DFT results

CoCr3, slab cut parallel to the (001) plane, ≈8-Å-thick layer, film plane {110} in the underlying cubic frame, outermost Co exchanged for Cu by DFT-PBEsol (remark: doubtful) => density of states within about 0.2 eV of the Fermi level 1.065 states/eV per atom, spin polarisation near the Fermi level 31.68 %, largest spin moment on one atom 1.997 μB
Al4In3CdSc4Ag4 (Immm, #71) by DFT-PBEsol => density of states within about 0.4 eV of the Fermi level 0.573 states/eV per atom, energy of mixing from AgScInAl and AgScCdAl in the Pmmm structure 0.010 meV/atom
Cd3SSe2 (P63mc), (10-10) surface, 3.7 Å film by DFT-PBEsol => surface energy 0.3 J/m²
double perovskite PtLa2MgO6 by r2SCAN+D3(BJ)-ATM => formation energy -2.8 eV per atom
BiIrSrBaO6 (P1, #1) by DFT-HSE06 (remark: doubtful) => computed band gap 1.0 eV
InCuAu3 (Pmmn, #59), (001) surface plane, 15.6 Å thick layer by DFT-HSE06 => work function 4.0 eV
W7MoN8 (P2), neutral N vacancy (site 3 of 3), 32-atom cell by DFT-PBEsol => density of states within about 0.4 eV of the Fermi level 0.448 states/eV per atom
NiPd5 (R32, #155), (10-10) surface plane, 4.0 Å thick layer by DFT-HSE06 (remark: doubtful: it includes the strain energy of another functional's geometry) => surface energy 1.3 J/m²